Simulation summary

Crystal, Symmetry, System, Method, Remark, CQ(⁶³Cu) [MHz]
wurtzite ZnO, P63mc, "Cu on Zn's site, charge 0, spin 1/2, about Cs symmetry, nucleus: Cu with 4 O at 1.89 to 2.01 Å, part of the defect and with the most spin", DD-PBE0 on HSE06 geometries, not checked against measurements; its structure isn't quite that of the measured centre, -159
low quartz (silica), -, "copper substitutional on silicon, charge -2, spin 1/2, about C2 symmetry, nucleus: Cu with 4 O at 1.87 to 1.93 Å, part of the defect and with the most spin", DD-PBE0 on HSE06 geometries, not checked against measurements, 140